Simulation summary

At the r²SCAN+SOC level, a sodium-on-calcium substitution (Na_Ca) (4-fold site) in Ga3Ca5 (Fmmm, orthorhombic) (1 out of 20) shows a density of states within about 0.4 eV of the Fermi energy of 0.729 states/eV per atom. At the HISS level, a neutral carbon interstitial defect (C_i) in Sc2MgGe2 (P4/mbm, tetragonal) (simulation box of 30 atoms) shows a density of states within about 0.4 eV of the Fermi energy of 0.245 states/eV per atom.